DFT results

[hybrid DFT (HSE06)] monoclinic CaB2O4 (No. 9): calculated VBM–CBM gap = 7.75 eV